{"formula": "GdPd₂Si", "sg": "Pnma", "xc": "PBEsol+DMFT", "largest long-lived d-shell local moment in the paramagnetic state [Bohr magnetons]": 0.019, "largest equal-time local magnetic moment of any d shell [Bohr magnetons]": 0.756, "quasiparticle mass enhancement": 1.011}
{"formula": "LaRu₂SiAs", "sg": "I4mm", "xc": "PBEsol+DMFT", "largest long-lived d-shell local moment in the paramagnetic state [Bohr magnetons]": 0.000, "largest equal-time local magnetic moment of any d shell [Bohr magnetons]": 1.448, "quasiparticle mass enhancement": 1.079}
{"formula": "Sc₃Zn₂In", "sg": "P4/mmm", "case": "Ti-on-Sc substitution (8-fold site), site fraction 1/12", "xc": "PBEsol+DMFT", "largest long-lived d-shell local moment in the paramagnetic state [Bohr magnetons]": 0.553, "largest equal-time local magnetic moment of any d shell [Bohr magnetons]": 1.825}
{"formula": "(010)-oriented MgNi₅P₂ surface", "sg": "Immm", "case": "6.4 Å thick", "xc": "PBEsol+DMFT", "largest long-lived d-shell local moment in the paramagnetic state [Bohr magnetons]": 0.130, "largest equal-time local magnetic moment of any d shell [Bohr magnetons]": 0.988, "quasiparticle mass enhancement": 1.401}
{"formula": "MgFe₂", "sg": "Fd-3m", "case": "Cu-on-Mg substitution, site fraction 1/8", "xc": "PBEsol+DMFT", "largest long-lived d-shell local moment in the paramagnetic state [Bohr magnetons]": 1.359, "largest equal-time local magnetic moment of any d shell [Bohr magnetons]": 2.123}
{"formula": "A15 V3Ir", "sg": "Pm-3n", "xc": "PBEsol+DMFT", "largest long-lived d-shell local moment in the paramagnetic state [Bohr magnetons]": 0.169, "largest equal-time local magnetic moment of any d shell [Bohr magnetons]": 1.851}
{"formula": "tricobalt tellurate", "sg": "R3", "case": "Al-on-Co substitution (site 3 of 3), site fraction 1/12", "xc": "PBEsol+DMFT", "remark": "not the ground state", "largest long-lived d-shell local moment in the paramagnetic state [Bohr magnetons]": 2.852, "largest equal-time local magnetic moment of any d shell [Bohr magnetons]": 2.885}
{"formula": "ordered W₀.₅Mo₀.₅Ge₂", "case": "film, in (110) orientation,, around 9 angstroms thick, outermost molybdenum swapped out for tantalum", "xc": "PBEsol+DMFT", "largest long-lived d-shell local moment in the paramagnetic state [Bohr magnetons]": 0.111, "largest equal-time local magnetic moment of any d shell [Bohr magnetons]": 1.745, "quasiparticle mass enhancement": 1.021}
{"formula": "FeCo₂Ge₂", "sg": "Pmma", "case": "Sb-on-Ge substitution (9-fold site), dopant: Sb, 12.5%", "xc": "PBEsol+DMFT", "largest long-lived d-shell local moment in the paramagnetic state [Bohr magnetons]": 2.029, "largest equal-time local magnetic moment of any d shell [Bohr magnetons]": 2.418}
{"formula": "(11-20)-oriented Co₂AgAl₄ surface", "sg": "R3m", "case": "5.6 Å thick", "xc": "PBEsol+DMFT", "largest long-lived d-shell local moment in the paramagnetic state [Bohr magnetons]": 1.271, "largest equal-time local magnetic moment of any d shell [Bohr magnetons]": 1.691, "quasiparticle mass enhancement": 2.699}
{"formula": "CrCoP", "sg": "Pnma", "xc": "PBEsol+DMFT", "largest long-lived d-shell local moment in the paramagnetic state [Bohr magnetons]": 1.261, "largest equal-time local magnetic moment of any d shell [Bohr magnetons]": 2.318, "quasiparticle mass enhancement": 2.301}
{"formula": "Hf₂Ti₂N₃", "sg": "C2/m", "xc": "PBEsol+DMFT", "largest long-lived d-shell local moment in the paramagnetic state [Bohr magnetons]": 0.100, "largest equal-time local magnetic moment of any d shell [Bohr magnetons]": 1.500, "quasiparticle mass enhancement": 1.111}
{"formula": "cubic palladium diselenide", "case": "Ca-on-Pd substitution, site fraction 1/8", "xc": "PBEsol+DMFT", "largest long-lived d-shell local moment in the paramagnetic state [Bohr magnetons]": 0.104, "largest equal-time local magnetic moment of any d shell [Bohr magnetons]": 0.899}
{"formula": "VIr₃In₂", "sg": "P4/mmm", "xc": "PBEsol+DMFT", "largest long-lived d-shell local moment in the paramagnetic state [Bohr magnetons]": 0.343, "largest equal-time local magnetic moment of any d shell [Bohr magnetons]": 1.832, "quasiparticle mass enhancement": 1.181}
{"formula": "Ba₂V₂Ni₂As₃P", "sg": "C2", "xc": "PBEsol+DMFT", "largest long-lived d-shell local moment in the paramagnetic state [Bohr magnetons]": 0.990, "largest equal-time local magnetic moment of any d shell [Bohr magnetons]": 2.108, "quasiparticle mass enhancement": 1.971}
{"formula": "Y₂RuCo", "sg": "P4/mmm", "case": "Ni-on-Co substitution, site fraction 1/8", "xc": "PBEsol+DMFT", "remark": "doubtful: the result may owe much to the strain of another method's geometry", "largest long-lived d-shell local moment in the paramagnetic state [Bohr magnetons]": 0.657}
{"formula": "Ir4Co", "sg": "I4/m", "xc": "PBEsol+DMFT", "largest long-lived d-shell local moment in the paramagnetic state [Bohr magnetons]": 0.503, "largest equal-time local magnetic moment of any d shell [Bohr magnetons]": 1.567, "quasiparticle mass enhancement": 1.292}
{"formula": "MnCr₂GeSe₆", "sg": "R3", "xc": "PBEsol+DMFT", "largest long-lived d-shell local moment in the paramagnetic state [Bohr magnetons]": 4.022, "largest equal-time local magnetic moment of any d shell [Bohr magnetons]": 4.126}
{"formula": "rock-salt chromium nitride", "xc": "PBEsol+DMFT", "remark": "not the ground state", "largest long-lived d-shell local moment in the paramagnetic state [Bohr magnetons]": 2.781, "largest equal-time local magnetic moment of any d shell [Bohr magnetons]": 3.002}
{"formula": "Mg₁₅Mn", "sg": "P-6m2", "case": "Cd-on-Mg substitution (site 2 of 5), site fraction 1/30", "xc": "PBEsol+DMFT", "largest long-lived d-shell local moment in the paramagnetic state [Bohr magnetons]": 3.325, "largest equal-time local magnetic moment of any d shell [Bohr magnetons]": 3.439}
{"formula": "inverse trirutile WV₂O₆", "xc": "PBEsol+DMFT", "largest long-lived d-shell local moment in the paramagnetic state [Bohr magnetons]": 1.909, "largest equal-time local magnetic moment of any d shell [Bohr magnetons]": 2.152}
{"formula": "CoPt", "sg": "P4/nmm", "xc": "PBEsol+DMFT", "largest long-lived d-shell local moment in the paramagnetic state [Bohr magnetons]": 1.267, "largest equal-time local magnetic moment of any d shell [Bohr magnetons]": 1.772, "quasiparticle mass enhancement": 3.111}
{"formula": "PbNbO₃", "sg": "Pm-3m", "case": "neutral Pb-site vacancy, 40 atoms/cell", "xc": "PBEsol+DMFT", "largest long-lived d-shell local moment in the paramagnetic state [Bohr magnetons]": 0.123, "largest equal-time local magnetic moment of any d shell [Bohr magnetons]": 1.458}
{"formula": "Pt₄Pd₃Al", "sg": "Fmmm", "xc": "PBEsol+DMFT", "largest long-lived d-shell local moment in the paramagnetic state [Bohr magnetons]": 0.093, "largest equal-time local magnetic moment of any d shell [Bohr magnetons]": 0.819, "quasiparticle mass enhancement": 1.054}